{"compound": "tetragonal CeY4N5", "space_group": "I4/m, no. 87", "method": "DFT-r2SCAN", "magnetic moment [μB/atom]": 0.04}
{"compound": "triclinic Rb2Ag2ZrSe3S", "space_group": "P1, no. 1", "method": "r2SCAN+rVV10", "band centre from the valence band top (filled shells, Se 4p) [eV]": -2.03, "electrons per atom (filled shells, S 3p)": 4.8, "band centre from the valence band top (filled shells, S 3p) [eV]": -2.39}
{"compound": "orthorhombic La2NiRh", "space_group": "Amm2, no. 38", "method": "DFT-r2SCAN", "field gradient Vzz (Ni) [×10²¹ V/m²]": 4.38, "field gradient's asymmetry (Ni)": 0.52, "quadrupole coupling size (Ni) [MHz]": 17.1, "highest NQR line (Ni) [MHz]": 8.95, "field gradient Vzz (Rh) [×10²¹ V/m²]": 4.95, "field gradient's asymmetry (Rh)": 0.54}
{"compound": "Cs2ScInTe4", "space_group": "Fddd", "method": "r2SCAN+rVV10", "energy above hull [meV/atom]": 67, "cohesive energy [eV/atom]": 3.44, "density [g/cm³]": 4.48, "formation energy with spin-orbit coupling [eV/atom]": -1.132}